DFT-r2SCAN gives Bi on Ir's site in IrSi in Pnma (rich limits set by the pure elements or spontaneous vacancies, ignoring other compounds) (remark: not checked against measurements) a heat of solution of bulk bismuth at the Ir-rich limit of 4.33 eV and a heat of solution of bulk bismuth at the Si-rich limit of 2.87 eV. PBEsol on r2SCAN geometries gives a substitutional Ir impurity at the Ni site in nickel monoaluminide (NiAl) in Pm-3m, #221 (rich limits set by the pure elements or spontaneous vacancies, ignoring other compounds) (remark: not checked against measurements) a heat of solution of bulk iridium at the Ni-rich limit of -0.31 eV and a heat of solution of bulk iridium at the Al-rich limit of -1.43 eV. DFT-r2SCAN gives a substitutional Ir impurity at the Nb site in niobium carbide (NbC) in Fm-3m, #225 (remark: not checked against measurements) a dissolution energy of Ir with elemental bulk Ir and Nb as reference states of 4.13 eV. optB86b-vdW on r2SCAN geometries gives Na on Ta's site in TaN in P-62m (the lowest of the inequivalent sites) (remark: not checked against measurements; may not be converged with the cell's size) a dissolution energy of Na with elemental bulk Na and Ta as reference states of 2.01 eV. RPBE on r2SCAN geometries gives interstitially incorporated Ga in amorphous Ta75Si25 (relaxed from the largest voids, mean over sites) (remark: not checked against measurements; a learned potential made the glass) a dissolution energy relative to bulk Ga of 0.98 eV. r2SCAN+rVV10 on r2SCAN geometries predicts that an extra Be atom in porous OSG (SiCOH) with CH3:Si = 2:3 (charge +2, Fermi level at mid-gap, mean over cells' lowest sites) (remark: not checked against measurements; the glass is a bond-switching model) has a dissolution energy relative to bulk Be of 1.86 eV and an E_sol (ref. free Be atom) of -2.02 eV. RPBE on r2SCAN geometries predicts that a substitutional Ti impurity at the Mo site in molybdenum monocarbide (MoC) in P-6m2, #187 (rich limits set by the pure elements or spontaneous vacancies, ignoring other compounds) (remark: not checked against measurements) has a heat of solution of bulk titanium at the Mo-rich limit of 0.07 eV and a heat of solution of bulk titanium at the C-rich limit of -0.30 eV. optB86b-vdW on r2SCAN geometries predicts that interstitial Si in Nb4N3 in I4/mmm (remark: not checked against measurements) has a dissolution energy of Si, referenced to bulk Si of 2.89 eV. r2SCAN+rVV10 on r2SCAN geometries predicts that an extra Rh atom in hydrogenated amorphous carbon (a-C:H) with 36% H (charge 0, mean over cells' lowest sites) (remark: not checked against measurements; the glass is a bond-switching model; the glass settled further in some cells) has a dissolution energy relative to bulk Rh of 1.45 eV and an E_sol (ref. free Rh atom) of -4.34 eV. optB86b-vdW on r2SCAN geometries gives Ta in an interstitial position in divanadium nitride (V2N) in P-31m, #162 (remark: not checked against measurements; it pushes an atom of V off its site) a dissolution energy of Ta, referenced to bulk Ta of 5.36 eV. PBEsol on r2SCAN geometries predicts that La on Al's site in RhAl in Pm-3m (remark: not checked against measurements) has a dissolution energy of La with elemental bulk La and Al as reference states of 3.41 eV. optB86b-vdW on r2SCAN geometries predicts that Sn in an interstitial position in iridium oxide (IrO2) in P4_2/mnm, #136 (remark: not checked against measurements; it pushes an atom of Ir off its site) has a dissolution energy of Sn, referenced to bulk Sn of 4.42 eV.